Simulation summary

Co4Ir2V3Ta (Amm2) | PET-OMat-S (machine-learned potential) | transverse speed of sound in a polycrystal 2.632 km/s | elastic Debye temperature 375.7 K
Co4Fe4Si3Ge (Pm) | PET-OMat-S (machine-learned potential) | transverse speed of sound in a polycrystal 3.032 km/s | elastic Debye temperature 452.7 K
CoIrTi6 (I4/mmm) | DFT (PBEsol) | transverse speed of sound in a polycrystal 2.977 km/s | elastic Debye temperature 401.7 K
TiTaSi3C5 (Cm) | PET-OMat-S (machine-learned potential) | transverse speed of sound in a polycrystal 3.903 km/s | elastic Debye temperature 571.1 K